Formula, Functional, Remark, Result
Si at one Ti site 4.2 Å deep in the TiN(100) slab, r²SCAN+rVV10 on rescaled rev-vdW-DF2 geometries, "the same calculation in rev-vdW-DF2 missed its lab check on pure metals; run without spin, though it may be magnetic", Si_Ti defect formation energy with chemical potentials from solid Si and solid Ti 4.12 eV
Ag at one Si site 0.6 Å deep in the Si-terminated hexagonal MoSi2(10-11) slab, RPBE on rescaled rev-vdW-DF2 geometries, the same calculation in rev-vdW-DF2 missed its lab check on pure metals, Ag_Si defect formation energy with chemical potentials from solid Ag and solid Si 0.81 eV; ΔE_seg (this site minus the equivalent site at 4.5 Å depth) -1.78 eV
Pd_Si defect 3.0 Å beneath the Co/Si-terminated (100) surface of CoSi, r²SCAN+rVV10 on rescaled rev-vdW-DF2 geometries, the same calculation in rev-vdW-DF2 missed its lab check on pure metals; the slab may have a lower magnetic state; the clean slab may be magnetic, Pd_Si defect formation energy with chemical potentials from solid Pd and solid Si 2.39 eV